Calculated properties

At the r²SCAN+rVV10 level, the reaction Si-F + H2O → Si-OH + HF of one molecule with one Si-F bond in FSG (SiOF) with 7 at.% F (modeled as Si₃₆F₈O₆₈) (at one 1.58 Å bond picked as typical, with the attacked Si bonded to F at 1.58, O at 1.60, O at 1.61 and O at 1.61 Å, and the leaving F to 1 Si, with the molecule beside it, before it reacts) (remark: the glass is a bond-switching model) shows a r(Si_attacked–F_leaving) of 1.59 Å, an interatomic distance from the attacked Si center to the O of the reacting molecule of 2.61 Å, a distance between the O of the molecule and the transferred H of 0.96 Å and a r(leaving F···transferred H) of 2.28 Å.